At the EV93 level, trigonal BaCa2Sb2 (P-3m1) shows a hole effective mass mh* harmonically averaged over directions of 0.609 m_0.
According to r2SCAN meta-GGA, KAlSbH (R3m) (+2% biaxial strain in the (0001) plane, other dimensions held) has a mean nearest-neighbour (NN) spacing of 2.214 Å, a shortest center-to-vertex distance in the K coordination polyhedron of 2.825 Å and a longest K–X distance (X = first-shell neighbor) of 2.825 Å.
According to HSE06 hybrid DFT, cubic NaAgSe (F-43m) has a calculated VBM–CBM gap of 1.08 eV.
According to HSE06 hybrid DFT, monoclinic GeSbTe3 (P21/m) (at 0.5 GPa) has a calculated VBM–CBM gap of 0.00 eV.